Computed values

TiNbC [P-3m1], P-3m1 order with 25% unlike pairs | PET-OMat-S (machine-learned potential) | energy difference ΔE with respect to the P$\bar{3}$m1 arrangement having 12% dissimilar-atom pairs: 17.66 meV/atom